Computed values

| compound | case | functional | remark | result |
|---|---|---|---|---|
| the reaction CH2NH2* → CH2* + NH2* on Al/Rh-terminated RhAl(110) | - | harmonic transition-state theory on rev-vdW-DF2 | this method missed its lab check on barriers | log10 k_f(200 °C) in s⁻¹ 1.8; log10 k_f(300 °C) in s⁻¹ 3.8; log10 k_f(400 °C) in s⁻¹ 5.3; 300 °C reverse rate constant per site at unit coverages, log10(k/s⁻¹) 4.2 |
| Σ29 (520)[001] symmetric tilt grain boundary in fcc Au | - | DFT-r2SCAN | this method missed its lab check | grain boundary formation energy 0.416 J m⁻²; area-normalised excess volume 0.36 Å |
| a-SiO2 with an OH site density of 4.1 sites/nm² | (cyclopentadienyl)trimethoxohafnium adsorbed on a full inhibitor layer of acetic acid (bound by AcOH + OH* → C2H3O2* + H2O; 3.4 per nm²), 1.45 nm² cell | rev-vdW-DF2//r²SCAN+rVV10 | not checked against measurements; one patch of a glass that a learned potential made; the slab has a lower form | molecular E_ads, negative for exothermic adsorption -0.65 eV |
| reaction CoO(Cp)* → Co(Cp)* + O* on Co(0001) | - | rev-vdW-DF2 | the barrier may be too low, as DFT didn't follow the whole path; the barrier may be far too high, as the path may not begin at the reactant's lowest pose | TS Co···O distance (bond cleavage) 2.43 Å; magnitude of the TS imaginary frequency with the slab atoms held fixed 45 cm⁻¹; net Bader charge of the adsorbate at the transition state -1.25 e; ZPE(TS) − ZPE(reactant state) -0.16 eV |